First-principles data

PBE predicts that BaSr3In4O10 (P1) has an average bond length from Sr to its 7 closest atoms of 2.675 Å.